Task: estimate the GGA-PBE result for AlN (Fm-3m).
Answer: electron effective mass 0.41 m_e

Q: What does r²SCAN give for NaBaZrBiO$_{6}$ (P4/nmm) (-1.5% uniaxial strain along [110])?
A: The electron effective mass is 0.38 m_e.